DFT results

## HfSSe [No. 156], (0001) biaxial strain, ε = -3%
rev-vdW-DF2 results
calculated band-gap energy: 0.19 eV

## technetium mononitride (TcN) [No. 194]
r2SCAN+rVV10 results
cell volume per atom: 9.6 Å³/atom

## ordered VSe$_{0.5}$S$_{0.5}$ [No. 12], uniaxial [010] strain of -2.25%
PBEsol results
mean density of states in a window of roughly ±0.2 eV centred on E$_F$: 0.988 states/eV per atom
energy difference ΔE with respect to the unstrained lattice: 3.979 meV atom⁻¹
tension-positive uniaxial stress: -3.897 GPa

## Se$_2$SnTe$_2$Zr, atomically thin sheet
MS2 results
remark: doubtful
work function Φ: 5.47 eV

## ordered Hf$_{0.25}$Zr$_{0.5}$Ti$_{0.25}$O$_2$ [No. 111]
r2SCAN results
calculated smallest direct gap: 4.003 eV

## 27R-silicon carbide, uniaxial [1$\bar{1}$00] strain of +1.5%
PET-OMAD-S (machine-learned potential) results
energy difference ΔE with respect to the unstrained lattice: 3.114 meV atom⁻¹
tension-positive uniaxial stress: 6.477 GPa

## CdBrI, sheet, +1.6% biaxial strain in its plane
WC results
remark: doubtful
E$_{vac}$ − E$_{VBM}$: 6.58 eV

## CdO$_6$Sn$_5$ [No. 25], (001) biaxial strain, ε = -0.5%
PBE+D3(BJ) results
cell volume per atom: 17.0 Å³/atom

## ordered BaHg$_{0.5}$Zn$_{0.5}$O$_2$ [No. 3]
MACE-MPA-0 (machine-learned potential) results
remark: without LO-TO splitting
highest optical phonon frequency at Γ: 571 1/cm

## AsClLi$_2$ [No. 187]
PBEsol results
mean density of states in a window of roughly ±0.2 eV centred on E$_F$: 0.094 states/eV per atom

## AsPSnZn [No. 25], uniaxial [010] strain of +0.5%
PBE results
remark: without LO-TO splitting
highest optical phonon frequency at Γ: 299 1/cm

## ordered Cd$_{0.5}$Zn$_{0.5}$S [No. 115], uniaxial [100] strain of -1.5%
GW (G0W0@PBE) results
calculated smallest direct gap: 2.159 eV

## AlPd6Au [P4/mmm]
rVV10 results
mean density of states in a window of roughly ±0.2 eV centred on E$_F$: 0.912 states/eV per atom

## In2CO3 [P63/mcm]
MACE-MPA-0 (machine-learned potential) results
lowest ω$_{opt}$(Γ) (< 0 if imaginary): -126.0 1/cm

## ordered Mg$_{0.4}$Cd$_{0.4}$Hg$_{0.2}$Se [No. 156]
HSE06@PBE results
calculated band-gap energy: 0.99 eV

## Sn2GeSb [Cm]
PBE+D3 results
incompressibility: 52 GPa

## CHfSiTa [No. 123]
PBEsol results
mean density of states in a window of roughly ±0.2 eV centred on E$_F$: 0.396 states/eV per atom
mean carrier speed at the Fermi energy: 5.702 10⁵ m/s

## SrMgTi2O6 [I4mm]
MACE-MPA-0 (machine-learned potential) results
remark: without LO-TO splitting
highest optical phonon frequency at Γ: 799 1/cm

## bismuth ferrite (BiFeO$_3$) [No. 160], pressure: 12 GPa
PBE+U results
mean density of states in a window of roughly ±0.2 eV centred on E$_F$: 0.056 states/eV per atom
spin polarization near the Fermi level: 25.11 %

## GeNiPdSi [No. 6]
PBE results
remark: doubtful: it includes the strain energy of another functional's geometry
formation enthalpy: -0.39 eV/atom

## ordered W$_{0.5}$Mo$_{0.5}$N [No. 164], sheared by +1.5% between the [0001] and [1$\bar{1}$00] axes
PBE results
mean NN distance: 2.172 Å
shortest bond length from W to its first coordination sphere: 2.168 Å
longest W–neighbour distance in the first coordination sphere: 2.190 Å

## CHfMo [No. 62]
MACE-MPA-0 (machine-learned potential) results
cell volume per atom: 14.0 Å³/atom

## manganese(II) oxide (MnO) [No. 12]
PBE results
mean radius of the first coordination shell around the manganese site: 2.072 Å

## InAlO3 [P63/mmc], at 3 GPa
GW (G0W0@PBE) results
calculated smallest direct gap: 4.283 eV

## MgNi$_{11}$O$_{16}$ [No. 21]
PBE+U results
cell parameter a: 8.047 Å
cell parameter along the b axis: 9.034 Å
length of lattice vector c: 7.833 Å

## Pb3ZrTi2O9 [Pmm2], +3% biaxial strain in the (010) plane, other dimensions held
vdW-DF-C09 results
remark: doubtful
electron effective mass: 0.96 m₀

## Ag$_2$BaGeS$_4$ [No. 121], (001) biaxial strain, ε = +2%
PBE results
orientationally averaged effective hole mass (harmonic average): 0.527 m₀
energy difference ΔE with respect to the unstrained lattice: 4.537 meV atom⁻¹
avg. in-plane stress (+ = tension): 1.484 GPa

## zirconium silicon selenide (ZrSiSe) [No. 129]
r2SCAN results
remark: doubtful
modulus of rigidity (Hill average): 72.76 GPa
Young's modulus E in the Hill approximation: 177.6 GPa
single-crystal elastic constant C11: 239.2 GPa
single-crystal elastic constant C12: 64.01 GPa
single-crystal elastic constant C13: 76.25 GPa
single-crystal elastic constant C33: 107.2 GPa

## ordered CaBr$_{1.5}$Cl$_{0.5}$ [No. 6]
revTPSS results
calculated band-gap energy: 4.87 eV

## Cs$_2$MnSnTe$_4$ [No. 70], uniaxial [010] strain of +3.6%
BLYP results
calculated band-gap energy: 0.34 eV

## ordered ZnSn$_{0.5}$Ge$_{0.5}$O$_3$ [No. 146], +1.6% (10$\bar{1}$0) biaxial strain, out-of-plane dimension fixed
PBEsol results
remark: doubtful
orientationally averaged effective hole mass (harmonic average): 2.543 m₀

## Cu$_3$IrZr$_4$ [No. 123]
MACE-MPA-0 (machine-learned potential) results
cell volume per atom: 17.6 Å³/atom